First-principles data

Crystal, Case, Theory, Remark, Result
reaction of SiH2Cl2 with Si2Cl6 to form SiHCl2SiCl3 and SiHCl3 in the gas phase, -, PBE0-D3(BJ)//ωB97X-D3(BJ), not checked against measurements, activation enthalpy at 298 K relative to the separated reactants on the singlet surface 249.6 kJ/mol
gas-phase reaction HfCl4 + cyclo[OSiH2OSiH2OSiH2] → Hf(OSiH2OSiH2OSiH2Cl)Cl3, second reactant: a molecular model of a siloxane ring of three Si; surface modeled: silica, ωB97M-V//ωB97X-D3(BJ), not checked against measurements, activation enthalpy at 298 K relative to the separated reactants on the singlet surface 38.9 kJ/mol
gas-phase reaction Ti(OtBu)4 + H2O → Ti(OH)(OtBu)3 + tBuOH, -, ωB97M(2)//PBE0-D3(BJ), not checked against measurements; the barrier from the reactants' complex may be much higher, "one-step enthalpic barrier at 298 K, measured from the isolated reactants 23.1 kJ/mol"
gas-phase reaction AlH2(tBu) → AlH3 + Me2C=CH2, -, PBE0-D3(BJ), the same calculation in ωB97M-V missed its lab check, ΔH‡_298K for a single step 106.3 kJ/mol; single-step entropy of the transition state relative to the reactants at 298 K and 1 bar -19 J/(mol K)